Computed values

r2SCAN+rVV10//rev-vdW-DF2 predicts that Hf(NH3)CpCl3 adsorbed on Hf/N-terminated HfN(100) (remark: the same calculation in rev-vdW-DF2 missed its lab check; an adsorbate's ring lies on the surface, and has nearly left its metal) has a formation energy with Hf(s), CH4(g), HCl(g), NH3(g) and H2(g) as reference species of -4.46 eV.
HSE06 on r2SCAN geometries predicts that an O atom (bonded to 2 In and 1 Zn; 2.67 Å from the defect) at an O vacancy holding two H (charge 0; as two H on metals; the missing O was bonded to 3 In and 1 Zn; nearest metals In at 2.0 Å, Zn at 2.1 Å, In at 2.2 Å, In at 2.3 Å and Zn at 3.6 Å) in amorphous In-Ga-Zn oxide (In:Ga:Zn = 2:1:2) (remark: such values missed their lab check; a learned potential made the glass) has a NQCC C_Q for ¹⁷O of 6.35 MHz.
GGA-PBEsol predicts that the band of the Hf-O stretch of OH bonded to Hf (mixed with the motion of the slab's own bonds; the highest in wavenumber of 3 such; one mode per cell) at the reacting site before the step Hf-O-H* + GaMe3 → Hf-O-GaMe2* + CH4 (earlier: HfCl4 binds at O-H and loses Cl as HCl, then H2O replaces the grafted group's Cl with OH, releasing HCl (three times)) on hydroxylated (101) face of α-cristobalite SiO2 with 4.9 OH nm⁻² present as single silanols (in-plane cell area of 1.6 nm²) (remark: not checked against measurements; less sure, as it couples to atoms that were held; rough, from few k-points) has an infrared band strength per cell, summed over the two in-plane axes of 100 km/mol.
r2SCAN+rVV10 predicts that the etch step (*Ge)Ge(OH)3 + H2O(g) + NH3(g) → *GeH + Ge(OH)4(g) + NH3(g) (H2O breaking the last Ge-Ge back bond, with NH3 as the proton's relay; once the site has reacted with 2 H2O) on dimerized Ge(100)-(2×1) with one terminal Ge-H bond per dimer atom (simulation cell of 1.28 nm²) (remark: not checked against measurements; may include the relief of strain in an etched pit) has a reaction energy from separated reactants to separated products of 0.28 eV, a ΔE (separated reactants → adsorbed products) of -0.37 eV and a product desorption energy (total for both gas molecules) of 0.65 eV.